Within r2SCAN+U, SrMnF5 (C2/c) is found to have a largest atom-resolved magnetic moment of 3.25 μB, a magnetization of 0.00 T and an energy by which FM order is favored over the best competing order of -24 meV per magnetic atom.
Within HSEsol, Mg2SnSe4 (magnesium tin selenide) (I-4, No. 82) is found to have a formation enthalpy of -0.94 eV/atom.
Within r2SCAN+U, LiNiO9P3 (R3, No. 146) is found to have a mean atomic volume of 14.2 Å^3/atom.
Within r2SCAN+rVV10, CsCuCd3Te4 (C222) is found to have a calculated min. direct gap of 1.78 eV.
WS4 (tungsten sulfide) (Cm, No. 8) (spin-restricted) was studied in r2SCAN+rVV10, where its calculated Eg equals 1.46 eV.
Within r2SCAN, Li9Nd3Cu4 (P4/mmm) (remark: 4f moments left out) is found to have a magnetization M of 0.00 μ_B/atom.
Within r2SCAN+U+rVV10, RuWBr6 (P-31m) (remark: the magnetic order is undecided) is found to have a magnetization M of 0.25 μ_B/atom.
Li3Fe6Ge4 (lithium iron germanide) (P6/mmm, No. 191) was studied in r2SCAN, where its formation enthalpy equals -0.07 eV/atom.
Within r2SCAN, KSr2ScSe4 (potassium strontium scandium selenide) (P2/c, No. 13) is found to have a magnetization M of 0.00 μ_B/atom.
TlSrFe4O7 (R3m) was studied in r2SCAN, where its magnetization M equals 0.00 μ_B/atom.
CrNbTcO6 (P42nm) was studied in r2SCAN+U, where its magnetization M equals 0.00 μ_B/atom.
BaHfO5Si (C2/c, No. 15) was studied in PBE, where its mean atomic volume equals 14.6 Å^3/atom.
Al2Ba3La2O11 (I4mm, No. 107) was studied in r2SCAN, where its ρ_calc equals 6.00 g/cc, its formation energy ΔEcp relative to the most competing phases equals 135 meV per atom and its E_coh per atom equals 5.80 eV/atom.
Within r2SCAN, BaLu2MgO5 (barium lutetium magnesium oxide) (Immm, No. 71) is found to have a ρ_calc of 8.26 g/cc, a formation energy ΔEcp relative to the most competing phases of 34 meV per atom and an E_coh per atom of 6.37 eV/atom.
Br2F2KV (P4/mmm, No. 123) was studied in r2SCAN+U+rVV10, where its energy by which FM order is favored over the best competing order equals -30.7 meV per magnetic atom.
Within r2SCAN, Cs2KOsO6 (cesium potassium osmium oxide) (Imm2, No. 44) is found to have a largest atom-resolved magnetic moment of 0.50 μB and a magnetization of 0.06 T.
Within r2SCAN, Ag2S4SiSr (I-42m, No. 121) is found to have a ρ_calc of 4.35 g/cc, a formation energy ΔEcp relative to the most competing phases of -13 meV per atom and an E_coh per atom of 4.02 eV/atom. Experiment gives it a density of 4.379 g/cm³ (tetragonal, X-ray density).
Within r2SCAN, intermetallic HfFeRh2 (Fm-3m, No. 225) is found to have a ρ_calc of 12.03 g/cc, a formation energy ΔEcp relative to the most competing phases of 127 meV per atom, an E_coh per atom of 6.03 eV/atom and a Fermi-level density of states of 1.03 per eV per atom.
Within r2SCAN+rVV10, Rb4Tl4SrO5 (rubidium thallium strontium oxide) (I4/mmm, No. 139) is found to have a magnetization M of 0.00 μ_B/atom.
Within r2SCAN, NaRh2B2 (sodium rhodium boride) (C2/m, No. 12) (spin-restricted) is found to have a ρ_calc of 5.77 g/cc, an E_coh per atom of 5.19 eV/atom and a Fermi-level density of states of 0.24 per eV per atom.
WReCo2Si2 (tungsten rhenium cobalt silicide) (Imm2, No. 44) was studied in r2SCAN, where its magnetization M equals 0.00 μ_B/atom.
Within PBE, NaClO4 (sodium perchlorate) (I-4, No. 82) is found to have a ρ_calc of 1.75 g/cc, a formation energy ΔEcp relative to the most competing phases of 84 meV per atom and an E_coh per atom of 3.03 eV/atom. As measured, NaClO4 (Cmcm) has a density of 2.52 g/cm³ (298 K) and a cohesive energy of 2.818 eV per atom.
IrVO4 (Pnc2) was studied in HSE06, where its calculated Eg equals 0.46 eV.
Na2SiSe3 (C2/m) was studied in r2SCAN, where its shear modulus μ equals 5.7 GPa and its elastic modulus equals 15 GPa.
PtSeTe (P3m1, No. 156) was studied in HSE06, where its calculated Eg equals 0.00 eV.
V2WI12 (vanadium tungsten iodide) (P-31m, No. 162) was studied in r2SCAN+rVV10, where its ρ_calc equals 5.62 g/cc, its formation energy ΔEcp relative to the most competing phases equals 5 meV per atom and its E_coh per atom equals 2.80 eV/atom.
RbPaS3 (rubidium protactinium sulfide) (Pm-3m, No. 221) was studied in r2SCAN+rVV10, from the elastic constants, where its compressional wave speed in the polycrystal equals 4.91 km s⁻¹, its vt (polycrystal) equals 2.68 km s⁻¹ and its Debye characteristic temperature from elastic data equals 280 K.
Within r2SCAN, BaFeKMnS4 (C2, No. 5) is found to have a largest atom-resolved magnetic moment of 3.62 μB, a magnetization of 0.00 T and an energy by which FM order is favored over the best competing order of -526.8 meV per magnetic atom.
PbCeBr6 (P-31c) was studied in r2SCAN+rVV10, where its formation enthalpy equals -1.46 eV/atom.
Within r2SCAN, AgRhO3 (silver rhodium oxide) (R-3c, No. 167) is found to have a mean atomic volume of 11.2 Å^3/atom.
Within r2SCAN+rVV10, Br8C4O4Os3 (P-1, No. 2) is found to have a formation enthalpy of -0.57 eV/atom.
CsCu3S2 (cesium copper sulfide) (P-3m1, No. 164) was studied in PBE, where its formation enthalpy equals -0.55 eV/atom.